Calculated properties

Crystal & Method & Remark & Bond strength as the dissociation enthalpy at T = 298 K [kJ mol⁻¹] \\
\hline
gas-phase reaction WF5(NEtMe) → WF5 + NEtMe & ωB97M(2)//PBE0-D3(BJ) & not checked against measurements & 314.6 \\